Sr10Si10O in Immm
functional: r²SCAN
bare intraband plasma frequency ħω_p: 1.65 eV
smallest eigenvalue of the unscreened plasma frequency tensor: 1.02 eV
lowest plasmon energy: 12.46 eV
percentage of solar radiation absorbed by an opaque slab: 64 %
luminous transmittance T_lum for a 10 nm thin film: 41 %
spectral width of the hyperbolic regime: 0.00 eV

CeBi2Cu2O4S2 in I4/mmm
functional: r²SCAN
magnitude of the Cu quadrupole coupling constant: 4.37 MHz
highest NQR transition frequency for Cu: 2.19 MHz
EFG V_zz (O): -4.76 ×10²¹ V/m²
(V_xx − V_yy)/V_zz at the O site: 0.92
magnitude of the O quadrupole coupling constant: 2.95 MHz
highest NQR transition frequency for O: 0.791 MHz

Sr2Mg2Al15 in R-3m
functional: r²SCAN
stiffness coefficient c11: 118 GPa
stiffness coefficient c12: 42.3 GPa
stiffness coefficient c13: 39.3 GPa
stiffness coefficient c33: 110 GPa
stiffness coefficient c44: 25.1 GPa
stiffness coefficient c14: -4.0 GPa

HfV2MoO6 in R3
functional: HSE06
largest magnitude of the magnetisation integrated over one V-centred atomic sphere: 2.11 μ_B
largest magnitude of the magnetisation integrated over one Mo-centred atomic sphere: 1.67 μ_B